Crystal	Symmetry	Functional	Result
PdSn2Ti6	P-62m, No. 189	r2SCAN	largest local spin moment inside an integration sphere 0.93 Bohr magnetons
URuGa5	P4/mmm	r2SCAN	total magnetic moment per atom 0.00 μ_B/atom
AsPdY	P6_3/mmc, No. 194	r2SCAN	spectral position of the reflectivity minimum 410 nm; reflectance at the local minimum of the reflection spectrum 34 %
RaS2Tl2	R-3m, No. 166	r²SCAN+rVV10	mh* (ab plane) 0.53 m_0; hole effective mass along the c axis 0.35 m_0
CoHoSi2	Cmcm, No. 63	r2SCAN	unscreened free-carrier plasma energy ħω_p 4.78 eV; minimum unscreened plasma energy over polarizations 2.79 eV; lowest bulk plasmon energy 17.58 eV; solar absorptivity of the opaque material 46 %; luminous transmittance of a 10 nm thick film 38 %; spectral width of the indefinite-permittivity range 0.00 eV
Ba2BiCa2OP	I4mm, No. 107	r²SCAN+rVV10 shifted to the HSE06 gap	long-wavelength refractive index 2.84; electronic part of the relative permittivity (εel) 8.09; n at 589 nm 3.09; birefringence Δn at long wavelengths 0.232; birefringence at a wavelength of 589 nm 0.035; photon energy at which the direct absorption coefficient reaches 1 μm⁻¹ 0.88 eV
BaCl4Co	I4_1/amd, No. 141	r²SCAN+U+rVV10	Co–Cl nearest-neighbor distance 2.27 Å; Ba–Cl nearest-neighbor distance 3.10 Å
Au3Ca2GeZn4	P-4m2, No. 115	r2SCAN	spectral position of the reflectivity minimum 700 nm; reflectance at the local minimum of the reflection spectrum 67 %
nickel chromite (NiCr2O4)	I4_1/amd, No. 141	r²SCAN+U	Bader volume averaged over Ni sites 10.9 Å3; Bader volume averaged over Cr sites 7.6 Å3; Bader volume averaged over O sites 11.5 Å3
CuMn3Cl8	C2/m	r²SCAN+U+rVV10	mean atomic volume 22.2 Å^3/atom
Ni8SnZn2	C2/m, No. 12	r2SCAN	K0 184 GPa
Rh3PdPt4	I4/mmm	r2SCAN	K0 228 GPa